## clean (100)-oriented TiN surface, surface Ti atom (bonded to 5 N, and to O of the adsorbate; level with the adsorbate-free surface's top heavy atom; one of 2 alike) beside reacted EtCOOH (split into C3H5O2 (on Ti) and H (on Ti)), surface coverage 0.86 nm⁻²
PBEsol ΔSCF on r²SCAN+rVV10 geometries results
remark: its lab check passed, but had no case like this; its calibration, in a metal, may not carry over; other products may be lower
Ti 2p3/2 core-electron binding energy (CEBE) from EF on a scale anchored to one measured line: 455.09 eV